binary-encounter-Bethe (BEB) theory on Hartree-Fock orbitals with an ωB97M-V threshold gives gaseous BH3(SMe2) (name: (dimethyl sulfide)trihydridoboron) (remark: not checked against measurements) an electron-impact ionisation rate coefficient for Maxwellian electrons at kT = 2 eV of 2.6e-16 m³/s, an electron-impact ionisation rate coefficient for Maxwellian electrons at kT = 3 eV of 2.3e-15 m³/s, an electron-impact ionisation rate coefficient for Maxwellian electrons at kT = 5 eV of 1.6e-14 m³/s and an electron-impact ionisation rate coefficient for Maxwellian electrons at kT = 10 eV of 8.5e-14 m³/s.
binary-encounter-Bethe (BEB) theory on Hartree-Fock orbitals with an ωB97M-V threshold predicts that gaseous GeEtCl (name: chloro(ethyl)germanium) (remark: not checked against measurements) has an electron-impact ionisation rate coefficient for Maxwellian electrons at kT = 2 eV of 4.4e-16 m³/s, an electron-impact ionisation rate coefficient for Maxwellian electrons at kT = 3 eV of 3.1e-15 m³/s, an electron-impact ionisation rate coefficient for Maxwellian electrons at kT = 5 eV of 1.9e-14 m³/s and an electron-impact ionisation rate coefficient for Maxwellian electrons at kT = 10 eV of 9.2e-14 m³/s.
binary-encounter-Bethe (BEB) theory on Hartree-Fock orbitals with an ωB97M-V threshold predicts that gaseous NiCp(OH) (name: (cyclopentadienyl)(hydroxo)nickel) (remark: not checked against measurements; its ionization threshold is unsure; Hartree-Fock's electronic state may differ from DFT's) has an electron-impact ionisation rate coefficient for Maxwellian electrons at kT = 2 eV of 4.6e-16 m³/s, an electron-impact ionisation rate coefficient for Maxwellian electrons at kT = 3 eV of 3.2e-15 m³/s, an electron-impact ionisation rate coefficient for Maxwellian electrons at kT = 5 eV of 1.9e-14 m³/s and an electron-impact ionisation rate coefficient for Maxwellian electrons at kT = 10 eV of 9.4e-14 m³/s.
binary-encounter-Bethe (BEB) theory on Hartree-Fock orbitals with an ωB97M-V threshold predicts that gaseous Rh(PF3)4 (name: tetrakis(trifluorophosphine)rhodium) (remark: not checked against measurements; Hartree-Fock's electronic state may differ from DFT's) has an electron-impact ionisation rate coefficient for Maxwellian electrons at kT = 2 eV of 2.8e-16 m³/s, an electron-impact ionisation rate coefficient for Maxwellian electrons at kT = 3 eV of 2.1e-15 m³/s, an electron-impact ionisation rate coefficient for Maxwellian electrons at kT = 5 eV of 1.5e-14 m³/s and an electron-impact ionisation rate coefficient for Maxwellian electrons at kT = 10 eV of 1e-13 m³/s.